1. hexagonal Ti4AgC3 (#194), Au(Ag), doped with 25% gold: OFR2 near-Fermi-level density of states (DOS, window half-width ≈ 0.4 eV) 0.444 states/eV per atom
2. TaNb2Ir (P42/mmc): r²SCAN+D3(BJ) near-Fermi-level density of states (DOS, window half-width ≈ 0.4 eV) 0.625 states/eV per atom
3. triclinic La6BiSb3Te2 (#2), Vac(Te)^{×}, calculated in a cell of 36 atoms: r²SCAN+SOC near-Fermi-level density of states (DOS, window half-width ≈ 0.4 eV) 0.450 states/eV per atom
4. RuPtNi3Al5 (P4mm), Fe substituting for Al (site 2 of 5), 1 in 20: r2SCAN near-Fermi-level density of states (DOS, window half-width ≈ 0.4 eV) 0.409 states/eV per atom, spin polarization near EF -14.75 %, total spin moment ms of the cell 5.442 μ_B, maximum atom-resolved spin moment 3.156 μ_B
5. rhombohedral Ti2PS2 (#166), Hf(Ti), substituted fraction x = 1/14: r2SCAN near-Fermi-level density of states (DOS, window half-width ≈ 0.4 eV) 0.417 states/eV per atom
6. tetragonal NbPt9Zn2 (#123), Vac(Pt)^{×} (site 3 of 4), calculated in a cell of 24 atoms: r²SCAN+SOC near-Fermi-level density of states (DOS, window half-width ≈ 0.4 eV) 0.634 states/eV per atom
7. trigonal AuAg (#164), Vac(Au)^{×}, calculated in a cell of 36 atoms: r²SCAN+D4 (remark: doubtful) near-Fermi-level density of states (DOS, window half-width ≈ 0.4 eV) 0.310 states/eV per atom
8. tetragonal Sr2Ir3AgSn4 (#115), Cu(Ag), substituted fraction x = 1/4: r²SCAN+SOC near-Fermi-level density of states (DOS, window half-width ≈ 0.4 eV) 0.578 states/eV per atom
9. Ti2Mo3 (R-3m): r2SCAN near-Fermi-level density of states (DOS, window half-width ≈ 0.4 eV) 0.977 states/eV per atom
10. monoclinic MgAu3Cu (#15), Cu(Mg)^{×}, calculated in a cell of 30 atoms: r²SCAN+SOC near-Fermi-level density of states (DOS, window half-width ≈ 0.4 eV) 0.289 states/eV per atom
11. CaPt2ZnSi (P4/nmm), neutral Zn vacancy, 30-atom cell: optB88-vdW near-Fermi-level density of states (DOS, window half-width ≈ 0.4 eV) 0.451 states/eV per atom
12. orthorhombic Ta7Ge (#69): r²SCAN+rVV10 near-Fermi-level density of states (DOS, window half-width ≈ 0.4 eV) 0.890 states/eV per atom
13. MoWCoNi2Si4 (Cm): optB88-vdW near-Fermi-level density of states (DOS, window half-width ≈ 0.4 eV) 0.515 states/eV per atom
14. tetragonal Y3Au2Al (#123), Vac(Al)^{×}, calculated in a cell of 24 atoms: TM near-Fermi-level density of states (DOS, window half-width ≈ 0.4 eV) 0.749 states/eV per atom
15. trigonal ZrPdTe4 (#164), Pd(Te)^{×} (next to 3 Pd), calculated in a cell of 24 atoms: rev-vdW-DF2 near-Fermi-level density of states (DOS, window half-width ≈ 0.4 eV) 0.411 states/eV per atom
16. WMo5N6 (R32), neutral W vacancy, 48-atom cell: TASK near-Fermi-level density of states (DOS, window half-width ≈ 0.4 eV) 0.463 states/eV per atom
17. Nb2RuIr9 (P4/mmm), neutral Ru-on-Nb antisite, 48-atom cell: r2SCAN near-Fermi-level density of states (DOS, window half-width ≈ 0.4 eV) 0.731 states/eV per atom
18. monoclinic Zr5Ti3O4 (#8): TM near-Fermi-level density of states (DOS, window half-width ≈ 0.4 eV) 0.428 states/eV per atom
19. La8GeSe4S3 (R-3m): r2SCAN near-Fermi-level density of states (DOS, window half-width ≈ 0.4 eV) 0.487 states/eV per atom
20. cubic Zr3Zn3N (#227), Sn(Zn) (6-fold site), substituted fraction x = 1/12: PBEsol near-Fermi-level density of states (DOS, window half-width ≈ 0.4 eV) 0.622 states/eV per atom
21. monoclinic Co2In2SnBi (#8): HSE06 near-Fermi-level density of states (DOS, window half-width ≈ 0.4 eV) 0.503 states/eV per atom
22. Ta4FeZn (P4/mcc): HSE12s near-Fermi-level density of states (DOS, window half-width ≈ 0.4 eV) 0.749 states/eV per atom
23. OsO2Cl2, I(Cl) in a sheet, substituted fraction x = 1/8: LDA near-Fermi-level density of states (DOS, window half-width ≈ 0.4 eV) 0.730 states/eV per atom
24. rhombohedral Ga5N4P (#160): r2SCAN near-Fermi-level density of states (DOS, window half-width ≈ 0.4 eV) 0.046 states/eV per atom
25. tetragonal W5MoAl2 (#115), Vac(Al)^{×}, calculated in a cell of 32 atoms: BEEF-vdW near-Fermi-level density of states (DOS, window half-width ≈ 0.4 eV) 0.382 states/eV per atom
26. rhombohedral BaZn2Al (#160), Vac(Ba)^{×}, calculated in a cell of 32 atoms: mTASK near-Fermi-level density of states (DOS, window half-width ≈ 0.4 eV) 0.401 states/eV per atom
27. orthorhombic Ti3InO (#63), Ti(In)^{×}, calculated in a cell of 30 atoms: r²SCAN+D3(BJ)-ATM near-Fermi-level density of states (DOS, window half-width ≈ 0.4 eV) 0.664 states/eV per atom
28. triclinic Zr2Ti4MoN7 (#2), Vac(N)^{×} (next to 1 Mo, 4 Ti and 1 Zr), calculated in a cell of 42 atoms: HSE06 (remark: doubtful: the cells may differ in a second way, such as a distortion that only some of them made, so their differences needn't come from the stated change) near-Fermi-level density of states (DOS, window half-width ≈ 0.4 eV) 0.293 states/eV per atom
29. tetragonal Ta3W2Fe (#123), Os(Fe), substituted fraction x = 1/4: r2SCAN near-Fermi-level density of states (DOS, window half-width ≈ 0.4 eV) 0.625 states/eV per atom, spin polarization near EF 19.56 %, total spin moment ms of the cell 2.753 μ_B, maximum atom-resolved spin moment 1.865 μ_B
30. BaAu2AgGa (I-4m2): MS0 near-Fermi-level density of states (DOS, window half-width ≈ 0.4 eV) 0.410 states/eV per atom
31. rhombohedral Mg3Ag4Al (#166): r²SCAN+D3(BJ)-ATM near-Fermi-level density of states (DOS, window half-width ≈ 0.4 eV) 0.248 states/eV per atom
32. orthorhombic Sr2IrAuIn4 (#38), Vac(Au)^{×}, calculated in a cell of 32 atoms: r2SCAN near-Fermi-level density of states (DOS, window half-width ≈ 0.4 eV) 0.469 states/eV per atom